We ran RPBE on rescaled r²SCAN geometries on argon diffusing interstitially in tantalum heminitride [P-31m, trigonal] (remark: not checked against measurements; the lowest interstitial has a host atom off its site, which may take a high barrier to reach; in the undisturbed crystal it would dissolve less, bind to vacancies more strongly and perhaps move faster; the small cell strains the saddle, raising its energy) and found that its migration barrier for diffusion within the (001) plane (without zero-point energy) is 0.85 eV and its migration barrier for diffusion within the (001) plane (with zero-point energy from r2SCAN) is 0.84 eV.

We ran DFT (r2SCAN) on boron diffusing interstitially in Nb4N3 [I4/mmm, tetragonal] (via a kick-out step in which B replaces a lattice N atom) (remark: not checked against measurements; a lower path may have been missed) and found that its migration barrier for diffusion within the (001) plane (without zero-point energy) is 4.42 eV and its migration barrier for diffusion within the (001) plane (with zero-point energy) is 4.39 eV.